Calculated properties

Q: What does r2SCAN give for Ho3PON4 (space group I4/mcm)?
A: The basal-plane hole effective mass is 1.3 mₑ and the m*h,∥c is 0.46 mₑ.